Crystal, System, Theory, Remark, Result
amorphous InGaZnO₄ with a low mass density of 5.24 g cm⁻³, "O atom (bonded to 2 In, 1 Ga and 1 Zn; 2.87 Å from the defect) at interstitial H (charge -1; as H on metal; nearest metals Zn at 1.8 Å, In at 1.9 Å, Zn at 2.7 Å, Ga at 2.7 Å and In at 2.8 Å)", r²SCAN, such values missed their lab check; a learned potential made the glass; usually not the lowest form at this charge; includes a lasting rearrangement of the glass, ¹⁷O QCC (C_Q) 2.51 MHz; η (EFG) 0.60
amorphous SiO₂ surface with an OH density of 4.1 nm⁻², "Hf(NO3)4 adsorbed on a full inhibitor layer of bis(dimethylamino)dimethylsilane (bound by SiMe2(NMe2)2 + H* → SiC4H12N* + C2H7N; 2.1 per nm²), less one molecule per cell,, 1.45 nm² cell, gas at 10 Pa", transition-state theory on HSE06-D3(BJ)//r²SCAN+rVV10, not checked against measurements; one patch of a glass that a learned potential made; the reference layer relaxed to a lower form; the slab has a lower form; with estimated vibrations, "log10 of the equilibrium fractional coverage by the intact molecule at 250 °C, ignoring reactions -6.9"